Compound & Space group & Case & Functional & Remark & Result \\
\hline
triclinic Ca$_2$O$_8$Ru$_3$ & P1 & substitutional Ir impurity at the Ru site (site 2 of 3), 1 in 6 & r2SCAN meta-GGA & doubtful & substitution energy 0.9 eV \\
rhombohedral HInK & R-3m & - & OFR2 & doubtful: it includes the strain energy of another functional's geometry & formation energy -0.2 eV/atom \\
tetragonal Au$_4$Ca$_5$In(110) & P4/mmm & 10.1 Å film & GGA-PBEsol & - & surface energy 0.7 J/m2 \\
tetragonal ordered ScHf$_{0.5}$Zr$_{0.5}$Rh$_6$ & I4/mmm & - & r2SCAN meta-GGA & - & density of states within about 0.4 eV of the Fermi level 0.873 states/eV per atom; energy of mixing from ScZrRh6 and ScHfRh6 in the P4/mmm structure -0.345 meV/atom \\
Mg12Sc & I4/mmm & - & SevenNet-0 (machine-learned potential) & - & formation energy 0.0 eV/atom \\
monoclinic ordered Hf$_{0.5}$Zr$_{2.5}$PAs & Cm & - & PET-OMat-S (machine-learned potential) & - & shear modulus (Hill average) 42.84 GPa; Young's modulus (Hill average) 115.0 GPa; highest zone-centre vibration of the computed cell 334.1 cm⁻¹; energy of mixing from Hf3PAs and Zr3PAs in the Cmcm structure 3.398 meV/atom; Poisson's ratio (Hill average) 0.342; longitudinal speed of sound in a polycrystal 5.061 km/s \\
pyrite-type O$_2$Pb & - & substitutional Ir impurity at the Pb site, 1 in 8 & BEEF-vdW & doubtful: the moment doesn't fit the electron count, so bands are partly filled on this k-mesh & computed gap between filled and empty levels 0.000 eV \\
trigonal Ge$_4$Si$_7$Sn & P3m1 & neutral Sn-on-Si antisite (site 5 of 7), 36-atom cell & HSE06 hybrid DFT & - & computed widest gap near the Fermi level 0.331 eV; computed gap between filled and empty levels 0.331 eV \\
rhombohedral Ag$_3$Ni$_3$Sn$_2$(11-20) & R-3m & 6.5 Å film & r2SCAN meta-GGA & - & surface energy 1.1 J/m2 \\
hexagonal InS$_2$Sc(11-20) & P6$_3$/mmc & 5.5 Å film & GGA-PBEsol & - & surface energy 0.7 J/m2 \\
B3 BeTe & - & substitutional S impurity at the Te site, 1 in 27 & vdW-DF-cx & doubtful: it includes the strain energy of another functional's geometry & substitution energy -1.1 eV \\
monoclinic GeSb$_2$SeTe$_3$ & Pm & - & r²SCAN+rVV10 & doubtful & mean electron effective mass 0.16 m_e \\
tetragonal CN$_2$NbTi$_2$ & I4mm & - & GGA-PBEsol & - & volume 10 Å³/atom \\
orthorhombic GaIn$_9$PbSn & Pmm2 & - & PET-OMAD-S (machine-learned potential) & doubtful: it relaxed to a cell whose proportions differ from the given one's by over 8% & volume 26 Å³/atom \\
monoclinic Au$_5$Sc & C2/m & - & HSE06 hybrid DFT & - & computed band gap 0.0 eV \\
CuSiO3 & Pmma & Sn substituting for Si, 25% Sn & LDA+U & not the ground state & net spin moment of the cell 4 μB; largest spin moment on one atom 0.701 μB \\